First-principles data

DFT-PBEsol run on B32 LiZn, (1 1 1) facet, 3.5 Å thick film finished: mean nearest-neighbour (NN) spacing = 2.626 angstrom, separation of the film's two opposite outermost atomic planes = 2.774 angstrom, minimum interatomic distance = 2.478 angstrom